Simulation summary

Within SCAN, Hf4TiN5 (space group C2/m) (+3% shear strain between [010] and [001]) is found to have a density of states within about 0.2 eV of the Fermi energy of 0.342 states/eV per atom, an E(ε) − E(0) of 6.513 meV atom⁻¹ and a stress in shear of 6.205 GPa.